First-principles data

## PaNiP (P63/mmc)
r²SCAN results
ρ$_{calc}$: 10.61 g cm⁻³
signed distance to the hull of all other phases (positive above): 9 meV atom⁻¹
cohesive energy: 5.97 eV atom⁻¹
electronic density of states at the Fermi level N(E$_F$): 0.35 per eV per atom

## KOsI6 (R-3)
r2SCAN+rVV10 results
largest atomic magnetic moment: 1.50 μ_B
μ_0M_s: 0.00 T
energy of the lowest non-ferromagnetic order relative to the ferromagnetic state: -65 meV per magnetic atom

## monoclinic PI$_3$·H$_2$O (Cm)
r2SCAN+D4 results
magnetic moment per atom: 0.00 μB/atom

## AcTh2PS4 (P21/c)
r2SCAN+rVV10 results
remark: the crystal is unstable
energy change ΔE on losing sulfur as a solid: 1.87 eV per S atom

## orthorhombic B$_2$FLuO$_4$ (Amm2)
r²SCAN results
volume per atom: 12.3 Å³/atom

## hexagonal B$_3$P$_5$W (P6$_3$mc), compare: mixture
PBEsol against the same mixture results
PBEsol energy relative to the mixture of competing phases: 40 meV atom⁻¹

## Co2SiSe4 (Pban)
r2SCAN+rVV10 results
formation energy from the elements: -0.33 eV atom⁻¹

## cubic Ca$_2$HgSn (Fm-3m)
r²SCAN results
ρ$_{calc}$: 5.93 g cm⁻³
signed distance to the hull of all other phases (positive above): -56 meV atom⁻¹
cohesive energy: 2.71 eV atom⁻¹

## trigonal CoGaMn (P3m1)
r²SCAN results
volume per atom: 12.3 Å³/atom

## trigonal rubidium aluminum molybdate (RbAlMo$_2$O$_8$) (P-3)
HSE06 results
calculated smallest direct band-gap energy E$_g$,dir: 5.60 eV

## TlAgCuF5 (C2/c)
r²SCAN results
formation energy from the elements: -1.68 eV atom⁻¹

## Cs2Si2S5 (I-42m)
HSE06 results
calculated smallest direct band-gap energy E$_g$,dir: 3.88 eV